According to GAM, MgSc$_2$Se$_4$ [I-42m, no. 121] has an electron effective mass of 2.32 electron masses.
According to r²SCAN, CsAgHfF$_6$ [P312, no. 149] (sheared by +6.75% between the [1-100] and [11-20] axes) has a lowest optical phonon at the zone centre (negative if imaginary) of 21.58 cm⁻¹.
At the r2SCAN+D3(BJ) level, Hf2Sn3S10 [P-3m1] (+3.6% shear strain between [11-20] and [0001]) shows an energy relative to the unstrained cell of 0.851 meV/atom and a shear stress of 0.329 GPa.
According to HSE, CaSnN2 [I-42d, #122] (remark: without LO-TO splitting) has a highest zone-center phonon of 686 cm⁻¹.